{"formula": "Ca1 Mg1 Sb1", "sg": "I4/mmm", "case": "uniaxial [001] strain of -3%, laterally clamped", "xc": "BEEF-vdW", "N(E) within ~0.2 eV of E_F [states/eV per atom]": 0.237, "ΔE vs. the undeformed cell [meV/atom]": 7.241, "uniaxial stress (tension positive) [GPa]": -2.901}